Calculated properties

When monoclinic ZnAl$_2$Si$_2$ (C2/m) is calculated with r2SCAN, the formation energy is 0.0 eV/atom.
We ran r2SCAN+rVV10 on Zr10O14N2Se3 (I-4m2) and found that its formation energy is -3.2 eV/atom.